Calculated properties

vdW-DF2 run on Al5Sb3Te3 (No. 6), Br_Te (2-fold site), 1 out of 9 (remark: doubtful: it includes the strain energy of another functional's geometry) finished: substitutional energy = -0.4 eV
r2SCAN+SOC run on Cu2ZnGeTe4 (No. 82), Sc_Cu (site 2 of 2), 1 out of 8 (remark: doubtful: it includes the strain energy of another functional's geometry) finished: substitutional energy = -1.2 eV
r2SCAN+SOC run on CsAgCl3 (No. 139), Rb_Cs, 1 out of 6 (remark: doubtful: it includes the strain energy of another functional's geometry) finished: substitutional energy = 0.2 eV
PBEsol run on TiNi2Cu (No. 59), Mg_Ti, 1 out of 8 finished: substitutional energy = 1.3 eV